DFT results

Pa3B2C4 [Immm, #71] by r²SCAN, intrinsic part, bands filled at 300 K → spin Hall conductivity in r2SCAN with the spin along its own flow 35 ħ/e S/cm, spin Hall conductivity in r2SCAN -10 ħ/e S/cm
Ba2PtAu [Amm2] by r²SCAN, intrinsic part, bands filled at 300 K → spin Hall conductivity in r2SCAN with the spin along its own flow 183 ħ/e S/cm, spin Hall conductivity in r2SCAN -55 ħ/e S/cm
Sc3ZnC [Imma, #74] by r²SCAN, intrinsic part, bands filled at 300 K → spin Hall conductivity in r2SCAN with the spin along its own flow 26 ħ/e S/cm, spin Hall conductivity in r2SCAN 49 ħ/e S/cm
Pt4B [P4/nmm, #129] by r²SCAN, intrinsic part, bands filled at 300 K → spin Hall conductivity in r2SCAN with the spin along its own flow 208 ħ/e S/cm, spin Hall conductivity in r2SCAN 616 ħ/e S/cm